Compound; Space group; System; Functional; Lowest optical phonon at the zone centre (negative if imaginary) [cm⁻¹]
YSc3AlN5; R3m, #160; -; MACE-MPA-0+D3(BJ) (machine-learned potential); 118.4
Fe3Pt2Ni3; P4mm, #99; -; MACE-MPA-0 (machine-learned potential); 89.95
K2PdCl4; P4/mmm, #123; under biaxial strain of +1.5% in the (001) plane; LDA; 91.59
ScTeCl; -; 2D form; PET-MAD-S 1.6 (machine-learned potential); 125.5